With PBEsol, we obtain for SrCaNI [R-3m] a lowest optical phonon at the zone centre (negative if imaginary) of 49.01 cm⁻¹.
With PBEsol, we obtain for HgZn3SSe3 [Cm] a lowest optical phonon at the zone centre (negative if imaginary) of 28.40 cm⁻¹.
Calculations on WTi2O6 [P-31m] with PBEsol yield a lowest optical phonon at the zone centre (negative if imaginary) of 150.8 cm⁻¹.
Calculations on Zr3ZnO [Cmcm] with SevenNet-0 (machine-learned potential) yield a lowest optical phonon at the zone centre (negative if imaginary) of 77.06 cm⁻¹.
Calculations on Cd4SSe2Te [I-42m] with Stillinger-Weber (force field) yield a lowest optical phonon at the zone centre (negative if imaginary) of 93.03 cm⁻¹.
Calculations on Ti4TaRu3Cu2 [R3m] with PBEsol yield a lowest optical phonon at the zone centre (negative if imaginary) of 79.83 cm⁻¹.
With MACE-MPA-0+D3(BJ) (machine-learned potential), we obtain for Ge3AsP2 [C2/m] a lowest optical phonon at the zone centre (negative if imaginary) of 60.82 cm⁻¹.
With MACE-MPA-0 (machine-learned potential), we obtain for CsCNSe [Pnma] a lowest optical phonon at the zone centre (negative if imaginary) of 20.98 cm⁻¹.
Calculations on WCuAl [P3_112] with EAM (force field) yield a lowest optical phonon at the zone centre (negative if imaginary) of 43.59 cm⁻¹.
Calculations on Ba4CaTe5 [R-3m] with PET-OMat-S (machine-learned potential) yield a lowest optical phonon at the zone centre (negative if imaginary) of 33.22 cm⁻¹.
With PBEsol, we obtain for TaRh2Zn [I4/mmm] a lowest optical phonon at the zone centre (negative if imaginary) of 133.7 cm⁻¹.
With PBEsol, we obtain for TiCoNiZn [F-43m] a lowest optical phonon at the zone centre (negative if imaginary) of 190.8 cm⁻¹.
Calculations on Sr2Pd3 [Cmce] with PBEsol yield a lowest optical phonon at the zone centre (negative if imaginary) of 51.32 cm⁻¹.
Calculations on V2MoSi [Ama2] with PBEsol yield a lowest optical phonon at the zone centre (negative if imaginary) of 189.8 cm⁻¹.
With PET-OMAD-S (machine-learned potential), we obtain for Zr2N2Te [P6_3/mmc] a lowest optical phonon at the zone centre (negative if imaginary) of 68.61 cm⁻¹.
With PET-MAD-S 1.6 (machine-learned potential), we obtain for ScTiIr [P-62m] a lowest optical phonon at the zone centre (negative if imaginary) of 69.77 cm⁻¹.
With PET-OMat-S (machine-learned potential), we obtain for Ca3Cu4Si2 [C2/m] a lowest optical phonon at the zone centre (negative if imaginary) of 71.67 cm⁻¹.
With PBEsol, we obtain for Cs2Ge3Te5 [C2/m] a lowest optical phonon at the zone centre (negative if imaginary) of 21.58 cm⁻¹.
With PBEsol, we obtain for TaRu3Co2Al4 [Amm2] a lowest optical phonon at the zone centre (negative if imaginary) of 91.38 cm⁻¹.
Calculations on ZrTa5Mo6 [Immm] with EAM (force field) yield a lowest optical phonon at the zone centre (negative if imaginary) of 84.21 cm⁻¹.
Calculations on PtV2Te6 [C2/m] with rVV10 yield a lowest optical phonon at the zone centre (negative if imaginary) of 49.17 cm⁻¹.
Calculations on Cs2InBiI6 [R-3] with PET-OMat-S (machine-learned potential) yield a lowest optical phonon at the zone centre (negative if imaginary) of 10.48 cm⁻¹.
With rVV10, we obtain for Cu2SnBr6 [R-3] a lowest optical phonon at the zone centre (negative if imaginary) of 46.21 cm⁻¹.
Calculations on CoAl12 [Im-3] with EAM (force field) yield a lowest optical phonon at the zone centre (negative if imaginary) of 82.32 cm⁻¹.
Calculations on Sc2BiO2 [I4/mmm] with MACE-MPA-0 (machine-learned potential) yield a lowest optical phonon at the zone centre (negative if imaginary) of 49.60 cm⁻¹.
Calculations on YScN2 [I4_1/amd] with PET-OMAD-S+D3(BJ) (machine-learned potential) yield a lowest optical phonon at the zone centre (negative if imaginary) of 144.8 cm⁻¹.
With PET-MAD-S 1.6 (machine-learned potential), we obtain for CsThS2F [P2_1/m] a lowest optical phonon at the zone centre (negative if imaginary) of 23.94 cm⁻¹.
Calculations on FeAl6Si2 [P-62m] with PBEsol yield a lowest optical phonon at the zone centre (negative if imaginary) of 147.1 cm⁻¹.
With MACE-MPA-0 (machine-learned potential), we obtain for Mn4CuAl5 [P4/mmm] a lowest optical phonon at the zone centre (negative if imaginary) of 81.23 cm⁻¹.
Calculations on CrPt5 [P4/mmm] with PBEsol yield a lowest optical phonon at the zone centre (negative if imaginary) of 52.67 cm⁻¹.
Calculations on Ta5Ru6Cu [Immm] with PET-OMat-S (machine-learned potential) yield a lowest optical phonon at the zone centre (negative if imaginary) of 70.51 cm⁻¹.
Calculations on ZnAlAsS [R3m] with PET-OMAD-S+D3(BJ) (machine-learned potential) yield a lowest optical phonon at the zone centre (negative if imaginary) of 63.18 cm⁻¹.